Calculated properties

porous organosilicate glass (SiCOH) with two methyl groups to three Si (modelled as Si27C18O45H54), reaction Si-CH3 + H2O → Si-OH + CH4 of one molecule with one Si-CH3 bond, at one 1.84 Å bond picked for a low transition state, with the attacked Si bonded to 3 O and 1 C, and the leaving C to 3 H and 1 Si at angles of 110°, 111° and 111° to the bond / r2SCAN+rVV10 (remark: the glass is a bond-switching model; includes a lasting rearrangement of the glass) / ZPE correction to the energy of the reactant complex (relative to the isolated molecule and pristine glass): 0.07 eV / ZPE correction to the TS energy (relative to the gas-phase molecule and the empty glass): -0.03 eV / ΔZPE of reaction (free gas + empty glass → reacted glass + gas-phase by-product): 0.03 eV
hydrogenated amorphous silicon carbide (SiC:H) with 42% H (modelled as Si40C44H60), reaction Si-C + H2 → Si-H + H-C of one molecule with one Si-C bond, at one 1.94 Å bond picked for a low transition state, with the attacked Si bonded to 3 C and 1 Si, and the leaving C to 1 H and 3 Si at angles of 105°, 111° and 112° to the bond / r2SCAN+rVV10 (remark: the glass is a bond-switching model) / ZPE correction to the energy of the reactant complex (relative to the isolated molecule and pristine glass): 0.14 eV / ΔE_ZPE for the reaction (starting from the free gas and the empty glass): 0.29 eV
SiBCN (amorphous, 8 at% H, model formula Si₂₈B₂₄N₅₄C₈H₁₀), reaction Si-N + NH3 → Si-NH2 + H-N of one molecule with one Si-N bond, one representative 1.67 Å bond, attacked Si coordinated by 3 N and 1 C, leaving N by 3 Si at 124° and 140° to that bond / r2SCAN+rVV10 (remark: the glass is a bond-switching model; this glass's gap and easiest reactions may be those of defects) / ZPE correction to the energy of the reactant complex (relative to the isolated molecule and pristine glass): 0.22 eV
amorphous Si4O5N2, reaction Si-O + NH3 → Si-NH2 + H-O of one molecule with one Si-O bond, at one 1.62 Å bond picked as typical, with the attacked Si bonded to 3 O and 1 N, and the leaving O to 2 Si at an angle of 124° to the bond / r2SCAN+rVV10 (remark: a learned potential made the glass) / ZPE correction to the energy of the reactant complex (relative to the isolated molecule and pristine glass): 0.09 eV
Hf₂Si₂O₅N₂ glass, reaction Hf-N + H2O → Hf-OH + H-N of one molecule with one Hf-N bond, at one 2.17 Å bond picked as typical, with the attacked Hf bonded to 3 N and 5 O, and the leaving N to 1 Si and 3 Hf at angles of 90°, 109° and 125° to the bond / r2SCAN+rVV10 (remark: a learned potential made the glass; other bonds change too) / ZPE correction to the energy of the reactant complex (relative to the isolated molecule and pristine glass): 0.10 eV
HfAl₂O₅ glass, reaction Al-O + NH3 → Al-NH2 + H-O of one molecule with one Al-O bond, one typical bond, r(Al–O) = 1.79 Å, CN(attacked Al) = 4 O, CN(leaving O) = 1 Al + 2 Hf, θ at O = 120°, 128° relative to the bond / r2SCAN+rVV10 (remark: a learned potential made the glass; other bonds change too) / ZPE correction to the energy of the reactant complex (relative to the isolated molecule and pristine glass): 0.18 eV
Si₂N₂O glass, reaction Si-N + H2O → Si-OH + H-N of one molecule with one Si-N bond, local geometry of one bond selected for a low transition state: length 1.79 Å, Si–N–Si angles involving it 93° and 156°, 4 N nearest neighbours at the attacked Si, 3 Si at the leaving N / r2SCAN+rVV10 (remark: a learned potential made the glass) / ZPE correction to the energy of the reactant complex (relative to the isolated molecule and pristine glass): 0.11 eV / ZPE correction to the TS energy (relative to the gas-phase molecule and the empty glass): 0.01 eV / ΔE_ZPE for the reaction (starting from the free gas and the empty glass): 0.13 eV
OSG (SiCOH) with a Si-CH₂-Si to Si-O-Si ratio of 1:3 (Si₃₂C₁₆O₄₈H₃₂ cell), reaction Si-O + HF → Si-F + H-O of one molecule with one Si-O bond, for one representative 1.63 Å Si–O bond, attacked Si coordinated by 4 O, leaving O by 2 Si, Si–O–Si angle 128° / r2SCAN+rVV10 (remark: the glass is a bond-switching model) / ZPE correction to the energy of the reactant complex (relative to the isolated molecule and pristine glass): 0.08 eV / ZPE correction to the TS energy (relative to the gas-phase molecule and the empty glass): 0.02 eV / ΔE_ZPE for the reaction (starting from the free gas and the empty glass): 0.11 eV
CaMgSi₂O₆ glass, reaction Ca-O + H2O → Ca-OH + H-O of one molecule with one Ca-O bond, for one 2.27 Å bond chosen as representative, with 6 O around the Ca under attack and 1 Si plus 2 Ca around the leaving O, at 117° and 135° to the bond / r2SCAN+rVV10 (remark: a learned potential made the glass; other bonds change too) / ZPE correction to the energy of the reactant complex (relative to the isolated molecule and pristine glass): 0.12 eV
amorphous La2Si2O7, reaction Si-O + H2O → Si-OH + H-O of one molecule with one Si-O bond, at one 1.6 Å bond picked as typical, with the attacked Si bonded to 4 O, and the leaving O to 1 Si and 2 La at angles of 124° and 134° to the bond / r2SCAN+rVV10 (remark: a learned potential made the glass; other bonds change too) / ZPE correction to the energy of the reactant complex (relative to the isolated molecule and pristine glass): 0.06 eV / ΔE_ZPE for the reaction (starting from the free gas and the empty glass): 0.09 eV
amorphous silicon oxyfluoride (SiOF) whose F atomic fraction is 7% (represented by Si₃₆F₈O₆₈), reaction Si-O + H2 → Si-H + H-O of one molecule with one Si-O bond, attack on Si bonded to 4 O, cleaving one 1.63 Å bond to O that bridges 2 Si at 123°, site chosen for low product energy / r2SCAN+rVV10 (remark: the glass is a bond-switching model) / ZPE correction to the energy of the reactant complex (relative to the isolated molecule and pristine glass): 0.08 eV / ZPE correction to the TS energy (relative to the gas-phase molecule and the empty glass): 0.11 eV / ΔE_ZPE for the reaction (starting from the free gas and the empty glass): 0.25 eV
B- and P-doped silica glass with B:P:Si = 3:2:14 (simulated as Si₂₈B₆P₄O₇₅), reaction Si-O + H2O → Si-OH + H-O of one molecule with one Si-O bond, for one representative 1.62 Å Si–O bond, attacked Si coordinated by 4 O, leaving O by 2 Si, Si–O–Si angle 143° / r2SCAN+rVV10 (remark: the glass is a bond-switching model) / ZPE correction to the energy of the reactant complex (relative to the isolated molecule and pristine glass): 0.09 eV / ΔE_ZPE for the reaction (starting from the free gas and the empty glass): 0.10 eV
low-k organosilicate glass (SiCOH) with a 1:3 CH3:Si ratio (Si₃₀C₁₀O₅₅H₃₀ supercell), reaction Si-O + HF → Si-F + H-O of one molecule with one Si-O bond, for one representative 1.62 Å Si–O bond, attacked Si coordinated by 4 O, leaving O by 2 Si, Si–O–Si angle 132° / r2SCAN+rVV10 (remark: the glass is a bond-switching model) / ZPE correction to the energy of the reactant complex (relative to the isolated molecule and pristine glass): 0.07 eV / ΔE_ZPE for the reaction (starting from the free gas and the empty glass): 0.09 eV
OSG network (SiCOH) of composition Si₂₂C₂₂O₃₃H₆₆ with as many CH3 groups as silicon atoms, reaction Si-O + H2 → Si-H + H-O of one molecule with one Si-O bond, one site picked for a low-lying TS, d(Si–O) = 1.64 Å, ∠Si–O–Si = 137°, attacked Si bound to 2 O + 2 C, leaving O to 2 Si / r2SCAN+rVV10 (remark: the glass is a bond-switching model) / ZPE correction to the energy of the reactant complex (relative to the isolated molecule and pristine glass): 0.07 eV / ZPE correction to the TS energy (relative to the gas-phase molecule and the empty glass): 0.11 eV / ΔE_ZPE for the reaction (starting from the free gas and the empty glass): 0.24 eV
hydrogenated amorphous Si network (H₁₂Si₁₀₈) in which 10% of the atoms are H, reaction Si-Si + H2 → Si-H + H-Si of one molecule with one Si-Si bond, at one 2.34 Å bond selected for its low-energy transition state, attacked Si coordinated to 4 Si, leaving Si to 4 Si at 93°, 104° and 139° to that bond / r2SCAN+rVV10 (remark: a learned potential made the glass; some cells of the glass have a lower form) / ZPE correction to the energy of the reactant complex (relative to the isolated molecule and pristine glass): 0.09 eV / ΔE_ZPE for the reaction (starting from the free gas and the empty glass): 0.14 eV
a-SiCN:H (39 at.% H, Si₃₆N₂₂C₂₈H₅₄), reaction Si-H + HBr → Si-Br + H2 of one molecule with one Si-H bond, scissile bond 1.5 Å, one site picked for a low-lying TS, Si reaction center bound to 1 H, 2 N and 1 C, departing H bound to 1 Si / r2SCAN+rVV10 (remark: the glass is a bond-switching model) / ZPE correction to the energy of the reactant complex (relative to the isolated molecule and pristine glass): 0.03 eV / ZPE correction to the TS energy (relative to the gas-phase molecule and the empty glass): 0.01 eV / ΔZPE of reaction (free gas + empty glass → reacted glass + gas-phase by-product): -0.10 eV